* tetragonal Na<sub>2</sub>ClF [P4/mmm, tetragonal]: LDA (remark: doubtful: it includes the strain energy of another functional's geometry) energy of mixing from NaCl and NaF in the Fm-3m structure 146.9 meV/atom